Calculated properties

compound & case & functional & remark & result \\
\hline
an extra Ir atom in organosilicate glass (SiCOH) with CH2 as a quarter of its bridges & charge 0, mean over cells' lowest sites & DFT-r2SCAN & the glass is a bond-switching model & Bader charge of Ir -0.99 e; net spin moment 1 μB \\
bare Ir(111) slab & surface Ir atom (bonded to 9 Ir, and to I of the adsorbate; 0.1 Å above the adsorbate-free surface's top heavy atom) beside intact adsorbed HI, surface coverage 0.98 nm⁻² & r²SCAN on r²SCAN+rVV10 geometries & at best metastable, as a reacted form is lower & Bader charge of Ir (ground state) -0.09 e; Bader charge of Ir (with the core hole, counting its charge) -0.23 e \\